Computed values

Crystal	Space group	Method	Theoretical band gap [eV]	experiment
MgZnO2	P-4m2	B3LYP	3.9	Mg0.5Zn0.5O (alloy): band gap 4.5 eV (film)